Simulation summary

## InMnVF6(11-20) surface in P312, 11.0 Å film
r2SCAN+rVV10 results
remark: doubtful: it includes the strain energy of another functional's geometry
γ_surf: 0.41 J/m^2

## sigma-nickel pyrophosphate(010) surface, 4.9 Å film
r2SCAN+rVV10 results
remark: not the ground state
E_vac − E_CBM: 5.17 eV

## AuCu7Sn8 in P2/m, As substituting for Sn (site 3 of 3), 1 in 16
r2SCAN meta-GGA results
density of states within about 0.4 eV of the Fermi energy: 0.322 states/eV per atom

## Ni3InAl2(101) surface in P4/mmm, 11.1 Å film
DFT-LDA results
density of states within about 0.2 eV of the Fermi energy: 0.500 states/eV per atom

## SrLaTi2O6 in Pmn2_1, carbon atom occupying an oxygen lattice site (site 3 of 4), 1 in 24
MACE-MPA-0 (machine-learned potential) results
energy of substitution: 6.18 eV

## PuRu in Pm-3m, (110) surface, 9.4 Å film
GGA-PBEsol results
remark: doubtful
γ_surf: 1.38 J/m^2

## Ru3Rh4Co7 in P3m1
MACE-MPA-0 (machine-learned potential) results
ΔE_f: 0.09 eV/atom

## tetragonal LaVO4 in I41/amd, Pd substituting for V, 1 in 6
WC results
total spin magnetic moment of the cell: 1 μ_B
maximum local spin moment: 0.367 μ_B

## Pb2Ti4O9F2 in C2/m, neutral F vacancy, 34-atom cell, from the pure elements
SevenNet-0 (machine-learned potential) results
E_f: 3.92 eV

## germanium ditelluride(001) surface in C2/c, 20.1 Å film
r2SCAN+D3(BJ)-ATM+SOC results
E_vac − E_CBM: 5.02 eV

## YNiZnSi2 in I-4m2
HSE06 hybrid DFT results
calculated E_g: 0.00 eV

## PtNb2S6, neutral Nb vacancy in a sheet, 27-atom cell, from the pure elements
PET-OMAD-S (machine-learned potential) results
E_f: 6.36 eV

## KVCl6 in F-43m, (110) surface, 6.8 Å film
HSE06 hybrid DFT results
calculated E_g: 2.08 eV

## BaCu2O2 in I4_1/amd, yttrium atom occupying a barium lattice site, 1 in 6
HSE06 hybrid DFT results
calculated largest energy gap near the Fermi level: 2.095 eV
calculated HOMO-LUMO energy gap ΔE_HL: 0.000 eV

## FeCoPd2(100) surface in I4/mmm, 5.6 Å film
GGA-PBEsol results
remark: doubtful: the result may have an error that comes from the set-up or the analysis
maximum local spin moment: 3.260 μ_B

## tin ditelluride in I4/mmm, antimony atom occupying a tin lattice site, 1 in 10
rev-vdW-DF2 results
density of states within about 0.4 eV of the Fermi energy: 0.570 states/eV per atom

## Ru3CoAl4, (100)-oriented film, about 8 Å thick ({110} on the underlying cubic axes), with Cu for the outermost Al
GGA-PBEsol results
density of states within about 0.2 eV of the Fermi energy: 1.162 states/eV per atom
spin polarisation in the vicinity of the Fermi level: -8.36 %
maximum local spin moment: 1.613 μ_B

## K5AuI4 in I4/mmm
GGA-PBEsol results
lowest Γ-point phonon frequency excluding acoustic modes (imaginary reported as negative): 15.06 cm⁻¹

## La4BBrCl4 in C2/m
sX-LDA results
calculated E_g: 0.00 eV

## NiGeO3 in R-3, (0001) surface, 18.2 Å film
CHGNet 0.3.0 (machine-learned potential) results
γ_surf: 0.61 J/m^2

## Co2Pd2Ni5 in C2/m
EAM (force field) results
lowest Γ-point phonon frequency excluding acoustic modes (imaginary reported as negative): 123.4 cm⁻¹

## ZrTiN(010) surface in Pmmn, 10.3 Å film
DFT-LDA results
work function φ: 3.44 eV

## ZrTiO4 in I41md, (110) surface, 9.4 Å film
HSE06 hybrid DFT results
γ_surf: 0.88 J/m^2

## KFeSe2 in C2/c, titanium atom occupying an iron lattice site, 1 in 8
GGA-PBEsol results
remark: doubtful: the moment doesn't fit the electron count, so bands are partly filled on this k-mesh
calculated largest energy gap near the Fermi level: 0.337 eV
calculated HOMO-LUMO energy gap ΔE_HL: 0.000 eV

## Ca2Ir3NiGe4 in C222, indium atom occupying a germanium lattice site (site 1 of 3), 1 in 12
r2SCAN meta-GGA results
energy of substitution: 0.59 eV

## Mg2ScSn3 in Cmmm
PET-OMat-S (machine-learned potential) results
polycrystalline shear modulus in the Voigt-Reuss-Hill approximation: 15.43 GPa
Hill-averaged Young's modulus: 42.34 GPa
Poisson's ratio (Voigt–Reuss–Hill average): 0.372
polycrystalline longitudinal sound velocity: 3.773 km s⁻¹
aggregate shear-wave velocity V_S: 1.700 km s⁻¹
θ_D^el: 199.8 K

## Hf6N2O in P-31m, selenium atom occupying a nitrogen lattice site, 1 in 6
r2SCAN meta-GGA results
remark: doubtful
energy of substitution: 3.18 eV

## magnesium selenate in Pnma, phosphorus atom occupying an oxygen lattice site (site 3 of 3), 1 in 32
r2SCAN meta-GGA results
total spin magnetic moment of the cell: 1 μ_B
maximum local spin moment: 0.405 μ_B

## Ba4Sr4Ca5(101) surface in I4/m, 16.5 Å film
SOGGA results
density of states within about 0.2 eV of the Fermi energy: 1.546 states/eV per atom

## Ag2Zn8Ga(001) surface in C2/m, 12.7 Å film
HISS results
calculated E_g: 0.00 eV

## Au2Cu2Al3InTe8 in C2
r2SCAN meta-GGA results
ρ: 6.132 g/cm³
mean nearest-neighbor separation: 2.631 Å
a: 8.746 Å
lattice constant b: 12.30 Å
lattice constant c: 8.749 Å
lattice angle β of the conventional cell: 90.01 °

## MnGaGe in P4/nmm, cadmium atom occupying a germanium lattice site, 1 in 8
PET-OMat-S (machine-learned potential) results
energy of substitution: 0.95 eV